formula; space group; system; method; theoretical energy gap [eV]; measured
ε-Ag3Sn; No. 59; +2% biaxial strain in the (100) plane, other dimensions held; hybrid DFT (HSE06); 0.00; unstrained Ag3Sn (Pmmn): band gap = 0 eV (a metal, no gap)
Rb2K2AgAuP2; Pm; +1.5% biaxial strain in the (010) plane; hybrid DFT (HSE06); 1.71; -
C7H5NO5; No. 2; -; HSE06+D3; 3.63; -
Ba2Al3InO8; No. 143; on the lattice of Ba2Al3GaO8; HISS; 5.49; -
PbHfSiO5; No. 15; -1.5% biaxial strain in the (100) plane; hybrid DFT (HSE06); 4.66; -
TiV3W8; No. 115; -; vdW-DF-C09; 0.00; -
Hf3Ga2; No. 127; +3% biaxial strain in the (001) plane; DFT-PBEsol; 0.00; -
Heusler InMnAu2; -; -; WC; 0.00; -
1T-niobium(IV) telluride; -; -2.4% uniaxial strain along [11-20]; optB88-vdW; 0.00; unstrained NbTe2 (phase not stated): band gap = 0 eV (metallic, no gap)
Au5Al; No. 123; -0.8% biaxial strain in the (001) plane; MS0; 0.00; -
Ru3Pd3Al5Sn; No. 35; -1% biaxial strain in the (001) plane; DFT (r2SCAN); 0.00; -
TaCo2; Fd-3m; +1.5% biaxial strain in the (001) plane; HISS; 0.00; -
La2Mo4O15; No. 14; +1% biaxial strain in the (001) plane, other dimensions held; r²SCAN0+SOC; 5.74; -
LaAu2AgGa2; No. 164; -; DFT (LDA); 0.00; -
Zr2IrRh3; No. 166; -; AM05; 0.00; -
Sn2PtSe6; C2/m; +2% biaxial strain in the (001) plane, other dimensions held; DFT (LDA); 0.41; -